{"formula": "ZnSnAsP(011) slab", "sg": "No. 24", "case": "half a layer of As termination above Zn", "xc": "DFT (r2SCAN)", "shift of the outer As atoms toward the vacuum, relative to the slab midplane [angstrom]": -0.21}
{"formula": "perovskite-type PrRh3B(111) slab", "case": "half a layer of B termination above PrRh3", "xc": "DFT (r2SCAN)", "shift of the outer B atoms toward the vacuum, relative to the slab midplane [angstrom]": -0.27}
{"formula": "Sr3Al2Ge4(100) slab", "sg": "No. 12", "case": "half a layer of Sr termination above SrGe", "xc": "DFT (r2SCAN)", "shift of the outer Sr atoms toward the vacuum, relative to the slab midplane [angstrom]": -0.41}
{"formula": "K3NpO4(OH)2·2H2O(100) slab", "sg": "No. 14", "case": "H termination above O and K", "xc": "DFT (r2SCAN)", "shift of the outer H atoms toward the vacuum, relative to the slab midplane [angstrom]": 0.09}
{"formula": "RuSn2", "sg": "I4/mcm", "case": "(101) surface, ending in Sn over Ru", "xc": "DFT (r2SCAN)", "shift of the outer Sn atoms toward the vacuum, relative to the slab midplane [angstrom]": -0.06}
{"formula": "Fe3Rh4Zn(0001) slab", "sg": "No. 166", "case": "half a layer of Zn termination above Rh", "xc": "DFT (r2SCAN)", "shift of the outer Zn atoms toward the vacuum, relative to the slab midplane [angstrom]": -0.14}
{"formula": "V8Mn(310) slab", "sg": "No. 139", "case": "half a layer of V2Mn termination above 3 V", "xc": "DFT (r2SCAN)", "shift of the outer Mn atoms toward the vacuum, relative to the slab midplane [angstrom]": 0.15}
{"formula": "BiCuO2", "sg": "P21/m", "case": "(010) surface, ending in BiCuO2 over BiCuO2", "xc": "r²SCAN+rVV10", "shift of the outer Bi atoms toward the vacuum, relative to the slab midplane [angstrom]": -0.13, "shift of the outer Cu atoms toward the vacuum, relative to the slab midplane [angstrom]": -0.19}
{"formula": "CuSe2O5", "sg": "C2/c", "case": "(100) surface, ending in Se over 2 O", "xc": "r²SCAN+rVV10", "shift of the outer Se atoms toward the vacuum, relative to the slab midplane [angstrom]": -0.01}
{"formula": "Sr2Fe3O3Se2(100) slab", "sg": "No. 55", "case": "O termination above Fe and SrSe", "xc": "DFT (r2SCAN)", "shift of the outer O atoms toward the vacuum, relative to the slab midplane [angstrom]": -0.39}
{"formula": "Y3Au2(110) slab", "sg": "No. 127", "case": "half a layer of Y termination above Y", "xc": "DFT (r2SCAN)", "shift of the outer Y atoms toward the vacuum, relative to the slab midplane [angstrom]": -0.24}
{"formula": "hcp Ag(10-10) slab", "sg": "No. 194", "case": "Ag termination above Ag", "xc": "DFT (r2SCAN)", "shift of the outer Ag atoms toward the vacuum, relative to the slab midplane [angstrom]": -0.07}